compound  space group  case  functional  result
tetragonal Ni9Sb2Zn  I4/mmm, tetragonal  I4/mmm order with 67% unlike pairs  r2SCAN  density of states within about 0.4 eV of the Fermi level 0.822 states/eV per atom; energy relative to the P4/mmm order 7.770 meV/atom
rhombohedral Ag3Ca4Ge  R-3m, rhombohedral  +0.8% uniaxial strain along [11-20]  r2SCAN  volume 24.7 Å³/atom